Calculated properties

copper (Cu) (space group Fm$\bar{3}$m), Al-Si complex formed by replacing two Cu atoms with one Al and one Si, cell with 108 lattice sites, actual separation 2.70 Å, nominal site separation 2.53 Å, 4 mutual host neighbours by r2SCAN -> change in the relaxation volume on pairing 0.2 Å³, largest displacement of a host atom 0.05 Å, Bader charge of Al 1.78 e, shortest Al-Cu distance 2.50 Å, displacement of Al off the lattice site 0.08 Å, Bader charge of Si -0.05 e